1. adsorbate-free monoclinic WO₃(001) surface, ordered monolayer of the phosphonic acid C12H27O3P (R-PO(OH)2 → RPO3H* + H*, R = dodecyl, H* on a surface anion), packing density 3.69 molecules/nm², 2 per supercell: rev-vdW-DF2 (remark: this kind of calculation missed its lab check; such tilts were far too large; protons moved, so the layer isn't quite the equation's product) average tail tilt angle from the surface normal 49 deg
2. amorphous indium zinc oxide (In:Zn = 2:1 in atomic ratio) with interstitial hydrogen, model 7 (168 atoms/cell), Fermi level at EC, reservoir ½H₂: hybrid DFT (HSE06) (remark: a learned potential made the glass; the activation energy is too high, to judge by measurements) formation plus migration energy for long-range diffusion, from the lowest-energy site, charge state +1 -0.08 eV
3. 2×1-reconstructed Si₀.₅Ge₀.₅(100) surface, one H per dimer atom, etch step (*Ge)2(*SiH)GeH + CH3(g) → (*Ge)2(*SiH)Ge• + CH4(g) (CH3• taking H), 1.22 nm² supercell: HSE06-D3(BJ)//r²SCAN+rVV10 (remark: this method missed its lab check on barriers; no saddle was found; one random arrangement of the alloy; semilocal DFT tends to lower or remove radicals' barriers) overall barrier including desorption (largest rise from any state to a later one) 0.18 eV
4. Ru (0001), bare, reaction MoO2Cl2 → MoOCl2* + O* at a full inhibitor layer of 3-hexyne (bound by hexyne → C6H9* + ½ H2; 3.2 per nm²), less one molecule per cell,, surface cell area 1.57 nm²: optB88-vdW//r²SCAN+rVV10 (remark: not checked against measurements; from a constrained structure, not a true saddle) transition-state level, with the zero of energy at the separated reactants -0.93 eV, ΔETS = ETS(with inhibitor) − ETS(without inhibitor), best site on each surface 1.54 eV
5. rhombohedral yttrium oxide fluoride (space group No. 166), titanium interstitial (Tiᵢ): DFT (r2SCAN) (remark: the spin is unsure; a lower state may be missing) unpaired-spin count for q = +4 0.0, unpaired-spin count for q = +3 1, unpaired-spin count for q = +2 2, unpaired-spin count for q = +1 1, unpaired-spin count for q = 0 0.0, local magnetic moment on the Ti atom in charge state +3, within its PAW sphere 0.86 μ_B
6. amorphous SiO₂ with 4.1 OH groups/nm², C atom (in a molecule with no bond to the surface; bonded to 3 H and C) of intact adsorbed EtSH, 0.69 nm⁻² coverage: r²SCAN+rVV10 (remark: one small patch, and a learned potential made the glass; the surface is metastable, as it has a lower form) r(C-H) 1.09 Å, carbon–carbon bond length 1.51 Å, vertical offset Δz from the highest non-H atom of the pre-adsorption surface -1.2 Å
7. 4H-carborundum, substitutional palladium on the carbon site (Pd_C), 4H polytype, C(h) site, q = +2, no phonon-carrier scattering, defect concentration 1×10²⁰ cm⁻³, directionally averaged: HSE06 (partly with r²SCAN force constants) + T-matrix and Boltzmann transport (remark: the same calculation in r2SCAN missed its lab check on dopants that give free carriers; the defect's scattering is probably a little low; from a small supercell, whose images affect the defect strongly) lattice contribution to thermal conductivity at room temperature including boundary scattering with Lb = 20 nm 25.6 W m-1 K-1, lattice contribution to thermal conductivity at room temperature including boundary scattering with Lb = 100 nm 57.7 W m-1 K-1, lattice contribution to thermal conductivity at room temperature including boundary scattering with Lb = 1000 nm 108 W m-1 K-1
8. reaction Nb(N(CH3)2)* → Nb(CH3NCH2)* + H* on Si-terminated NbSi2(10-12): r²SCAN+rVV10//rev-vdW-DF2 (remark: this method puts whole depositions too far uphill) reaction energy for separately adsorbed reactants and products 0.16 eV
9. bcc Mo Σ5 (210)[001] symmetrical tilt grain boundary with Sn impurity, areal solute density 1/0.89 nm⁻²: RPBE (remark: only its sign in r2SCAN was checked against measurements) Rice-Wang change in work of separation per solute atom, solute left in its as-cleaved position (negative if embrittling) -1.40 eV
10. one Pd atom on an otherwise adsorbate-free monoclinic HfO₂(1̄11) slab, unreacted adsorbed state: HSE06+D3(BJ)//r²SCAN+rVV10 (remark: the same calculation in r2SCAN+rVV10 missed its lab check) atomic binding energy to the surface, referenced to the atom in vacuum (positive if bound) 1.91 eV
11. amorphous indium gallium zinc oxide with an atomic ratio of In:Ga:Zn = 1:1:2, Zn atom (neighbours O at 1.94, 1.97, 1.99 and 2.08 Å; nearest metal Ga at 2.77 Å; 3.69 Å from the defect) at an O vacancy (charge +1; the missing O was bonded to 2 In and 1 Ga; nearest metals Ga at 1.8 Å, In at 2.2 Å, In at 2.2 Å, Ga at 3.3 Å and Ga at 3.5 Å): HSE06 on r²SCAN geometries (remark: a learned potential made the glass; it may ionize in a larger cell; this form is never the stable one in HSE06) spin-up minus spin-down s-electron count in the atomic PAW sphere 0.005 electrons, p contribution to the atom's net spin in its projector augmented-wave (PAW) sphere 0.001 electrons, d-orbital spin population in the atom's PAW sphere 0.001 electrons
12. phosphosilicate glass with one P to eight Si (modelled as Si32P4O74), reaction Si-O + HBr → Si-Br + H-O of one molecule with one Si-O bond, at one 1.63 Å bond picked for a low transition state, with the attacked Si bonded to 4 O, and the leaving O to 2 Si at an angle of 127° to the bond: rev-vdW-DF2 on r²SCAN+rVV10 geometries (remark: not checked against measurements; the glass is a bond-switching model) energy of the unreacted molecule adjacent to the bond vs. the isolated molecule and guest-free glass -0.24 eV
13. the gas-phase ligand exchange IrCl(CO)3 + BH3 → IrH(CO)3 + BH2Cl: r²SCAN-D4//ωB97X-D3(BJ) (remark: not checked against measurements) reaction enthalpy ΔHr (298 K) -34.3 kJ/mol
14. gas-phase dissociative ionization e⁻ + RhCp(NH3) → RhCp⁺ + NH3 + 2 e⁻: B2GP-PLYP-D3(BJ)//ωB97X-D3(BJ) (remark: not checked against measurements) thermodynamic threshold (T = 0 K) 7.52 eV
15. substitutional B at the Ni site 3.8 Å below the Si-terminated NiSi₂(111) surface: rev-vdW-DF2 (remark: this method missed its lab check on pure metals) formation energy of substitutional B on the Ni site relative to BH₃(g) − 3/2 H₂(g) and ferromagnetic Ni(s) 2.10 eV
16. the gas-phase dissociation CH2FCF2 → CH2=CF2 + F, parent molecule: 1,1,2-trifluoroethyl radical: PBE0-D3(BJ)//ωB97X-D3(BJ) (remark: not checked against measurements) BDE(0 K) 2.07 eV
17. substitutional Cl on the Se site in freestanding GaSe monolayer: hybrid DFT (HSE06) (remark: such values missed their lab check) (+/0) defect level above the top of the valence band 1.88 eV, (+/0) defect level below the bottom of the conduction band 0.97 eV, (+1/0) charge transition level relative to the vacuum level -4.43 eV, (0/-) defect level above the top of the valence band 2.14 eV, (0/-) defect level below the bottom of the conduction band 0.70 eV, (0/-1) charge transition level relative to the vacuum level -4.17 eV
18. low-density a-InGaZnO₄ (ρ = 4.75 g/cm³), O atom (bonded to 2 Ga and 1 Zn at 1.87 to 2.03 Å), undefected host, quenched structure no. 5: DFT (r2SCAN) (remark: such values missed their lab check; a learned potential made the glass; the sign means little, as η is near 1) ¹⁷O QCC (C_Q) 5.13 MHz, asymmetry parameter η of the electric field gradient tensor 0.99
19. amorphous Si₃N₄ with surface densities of 4.3 NH₂ and 4.3 NH per nm², butylsilane adsorbed, surface cell area 1.16 nm²: r²SCAN+rVV10 (remark: not checked against measurements; one patch of a glass that a learned potential made; the slab has a lower form) E_ads of the molecule (negative = bound) -0.66 eV
20. paratellurite (tellurium(IV) oxide), substitutional indium on the tellurium site (In_Te): DFT (r2SCAN) (remark: this charge state isn't settled) shortest In–O separation, defect charge +1 2.08 Å, indium displacement from the lattice site in the +1 charge state 0.11 Å
21. Cu(H₂NSO₃)(H₂O)₅⁺ (aq), octahedral, doublet, ligand bound by 1 amide N; ligand, in any protonation state: sulfamate: ωB97M-V/SMD//B3LYP-D4 with 12 explicit outer waters Σq_IAO(outer H2O) 0.41 e
22. gas-phase reaction Ta(OtBu)5 + H2O → Ta(OH)(OtBu)4 + tBuOH: PBE0-D3(BJ) (remark: not checked against measurements) ΔrH(298 K) 4.9 kJ/mol, reaction entropy ΔSr (298 K, 1 bar) 49 J/(mol K)
23. CNH(a) → NH(a) + C(a) on the iridium (111) surface: harmonic transition-state theory on r²SCAN+rVV10//rev-vdW-DF2 (remark: the same calculation in rev-vdW-DF2 missed its lab check on barriers) log10 of the rate constant of the forward reaction in s⁻¹ at 200 °C -7.0, log10 of the rate constant of the forward reaction in s⁻¹ at 300 °C -3.9, log10 of the rate constant of the forward reaction in s⁻¹ at 400 °C -1.7, log₁₀(k_−1/s⁻¹), reverse step, per site with θ = 1 for each reacting adsorbate, T = 300 °C -5.6
24. amorphous indium gallium zinc oxide with an atomic ratio of In:Ga:Zn = 1:2:1, Ga atom (bonded to 4 O; to 5 O without the defect; 2.16 Å from the defect) at an O vacancy (charge +2; the missing O was bonded to 1 In and 2 Ga; nearest metals In at 1.8 Å, Ga at 1.9 Å, Ga at 2.2 Å, Ga at 3.5 Å and Zn at 3.7 Å): DFT (r2SCAN) (remark: not checked against measurements; a learned potential made the glass; includes a lasting rearrangement of the glass; without the cell's charged background, about 0.2 eV higher per unit of positive charge; with the core hole its sign may differ) initial-state Ga 1s core-level binding energy shift relative to the Ga average in the defect-free film -0.11 eV, initial-state Ga 1s core-level shift (CLS) from the same atom's binding energy in the pristine structure -0.05 eV